Crystal & Space group & System & Functional & Remark & Result \\
\hline
Y2ZnFe3 & R-3m & - & PET-OMat-S (machine-learned potential) & - & heat of formation -0.08 eV/atom \\
NaRbZnS2 & P3m1 & - & DFT-PBEsol & - & calculated energy band gap 0.98 eV \\
MgCd3Hg2S6 & P3m1 & - & B3LYP & - & V/N 26.3 A^3/atom \\
Ba3Mg2Zn & P4/mmm & - & hybrid DFT (HSE06) & - & calculated energy band gap 0.00 eV \\
Pb2ZnSnSe4 & P2/m & - & DFT (r2SCAN) & - & D_calc 7.275 g/cm^3; average nearest-neighbor distance ⟨dNN⟩ 2.881 Å; a 7.227 Å; lattice constant b 4.179 Å; lattice parameter c 7.314 Å; lattice parameter β (conventional cell) 109.2 deg \\
In2Al2N3Sb & Pm & - & SOGGA11 & - & average DOS within approximately ±0.4 eV of the Fermi level 0.212 states/eV per atom \\
Mg3Nb2 & R-3m & - & r2SCAN+SOC & - & average DOS within approximately ±0.2 eV of the Fermi level 0.731 states/eV per atom \\
Be2CuInS4 & I-42m & using the Be2CuGaS4 cell parameters & DFT-PBEsol & without LO-TO splitting & ω_max(Γ) 584 cm-1 \\
In2GaAl2Sb5 & I-4m2 & - & evGW@r2SCAN & - & calculated energy band gap 1.18 eV \\
In2Al5Sb4As3 & R3m & - & PET-OMAD-S+D3(BJ) (machine-learned potential) & - & softest optical mode frequency at q = 0 (negative if unstable) 25.10 cm-1 \\
Ca2LaTaO6 & R-3 & P = 10 GPa & optB88-vdW & - & V/N 13.6 A^3/atom \\
Cd4SnGeO8 & C2/m & +1% isotropic strain within the (010) plane & hybrid DFT (HSE06) & - & a 11.35 Å; lattice constant b 6.290 Å; lattice parameter c 6.329 Å; D_calc 6.791 g/cm^3; average nearest-neighbor distance ⟨dNN⟩ 2.027 Å; smallest first-neighbour distance of germanium 1.861 Å \\
MgHfPd2 & Fm-3m & - & HSE12+SOC & - & calculated energy band gap 0.00 eV \\
VSbO5 & C2/c & - & HISS & - & conduction-band effective mass 1.28 mₑ \\
RbCs2P & Fm-3m & - & DFT-PBEsol & - & conduction-band effective mass 0.18 mₑ \\
KGaGeSe3S & P1 & - & DFT-PBEsol & - & conduction-band effective mass 0.37 mₑ \\